Calculated properties

SiO₂ (amorphous, densified), one N2 molecule, at the migration bottleneck of one glass model, inside a ring with 9 Si and 9 O members, centred 2.12 Å from the nearest atom before gas insertion, tightest contact 2.42 Å from guest N to host O by rev-vdW-DF2 on r2SCAN+rVV10 geometries (remark: not checked against measurements; the glass is a bond-switching model) -> percolation barrier for permeation through the glass, measured from the free gas 2.09 eV, diffusion barrier (highest point on the lowest-barrier path through the glass, relative to the lowest-energy site) 1.97 eV
porous low-k organosilicate glass (SiCOH) with two methyl groups per three Si atoms (simulated as Si₂₇C₁₈O₄₅H₅₄), one triplet O2 molecule, at the bottleneck of one simulation cell, centered 2.96 Å from the nearest atom of the unperturbed glass, shortest guest–host contact O···H 2.92 Å by r2SCAN+rVV10 (remark: not checked against measurements; the glass is a bond-switching model; the search can miss sites where the gas takes an electron or reacts; a lower path may be missing; the top is approximate, as no saddle converged) -> percolation barrier for permeation through the glass, measured from the free gas -0.12 eV, diffusion barrier (highest point on the lowest-barrier path through the glass, relative to the lowest-energy site) 0.08 eV, ΔE_ZPE for the barrier to permeation 0.01 eV
a-SiCN:H with 39 at.% H (modeled as Si₃₆N₂₂C₂₈H₅₄), one H2O molecule, bottleneck site of one cell, centred 1.92 Å from the nearest atom of the original gas-free glass, encircled by 13 Si, 10 C and 3 N ring atoms, nearest contact hydrogen to hydrogen at 1.95 Å by r2SCAN+rVV10 (remark: not checked against measurements; the glass is a bond-switching model; for the intact gas, which may also react with the glass) -> percolation barrier for permeation through the glass, measured from the free gas 0.14 eV, diffusion barrier (highest point on the lowest-barrier path through the glass, relative to the lowest-energy site) 0.73 eV, ΔE_ZPE for the barrier to permeation 0.07 eV
H-free a-SiO_xC_y with 9 at.% C (cell composition Si₄₂C₁₀O₆₄), one NO molecule, at the bottleneck of one cell, ring of 6 Si, 1 C and 5 O atoms, centered 1.6 Å from the nearest atom of the unperturbed glass, shortest contact O–O 2.27 Å by PBE0-D3(BJ) on r2SCAN+rVV10 geometries (remark: not checked against measurements; the glass is a bond-switching model; the search can miss sites where the gas takes an electron or reacts) -> percolation barrier for permeation through the glass, measured from the free gas 2.23 eV, diffusion barrier (highest point on the lowest-barrier path through the glass, relative to the lowest-energy site) 2.54 eV